Computed values

bixbyite In$_2$O$_3$, technetium substitutional on indium (Tc$_{In}$), charge +3, spin 1/2, on the In site with 6 O at a mean 2.19 Å, about C2 symmetry, nucleus: Tc with 6 O at 1.78 to 2.18 Å, part of the defect and with the most spin by PBEsol on HSE06 geometries (remark: not checked against measurements) => ⁹⁹Tc quadrupole coupling χ = eQV_zz/h -14.2 MHz
Si$_2$H$_6$* → SiH$_3$SiH$_2$* + H* on Si-terminated NbSi$_2$(10-12) with 13.7 Si/nm² preadsorbed, A = 1.53 nm² by harmonic transition-state theory on rev-vdW-DF2 (remark: this method missed its lab check on clean surfaces' barriers; the layer has a lower arrangement that the search missed) => log10 of the forward rate constant in s⁻¹ at 200 °C 5.7, log10 of the forward rate constant in s⁻¹ at 300 °C 6.7, log10 of the forward rate constant in s⁻¹ at 400 °C 7.4, log10(k$_{rev}$/s⁻¹) at 300 °C, per site at unit coverages -0.4, log10 of the probability of reaction per surface impingement from the gas at 300 °C -4.7
amorphous In-Ga-Zn-O (In:Ga:Zn = 1:4:1), O atom (bonded to 1 In and 2 Ga; 3.12 Å from the defect) at an O vacancy (charge 0; the missing O was bonded to 2 Ga; nearest metals Ga at 1.7 Å, Ga at 1.7 Å, Zn at 2.7 Å, Ga at 2.9 Å and Zn at 3.1 Å) by HSE06 on r2SCAN geometries (remark: such values missed their lab check; a learned potential made the glass) => nuclear quadrupole coupling constant C_Q of ¹⁷O 5.66 MHz
Au-Al compound AuAl$_2$ (Fm-3m), iron diffusing by the vacancy mechanism, substitutional on the Al site, paired with V_Al by DFT-r2SCAN => net atomic charge of Fe from Bader analysis, lowest-energy state -0.05 e, m_Fe, lowest-energy state 2.56 μB, ground-state relaxation volume -5.8 Å³, minimum Fe-Al distance in the ground state 2.64 angstrom, minimum Fe-Au distance in the ground state 2.99 angstrom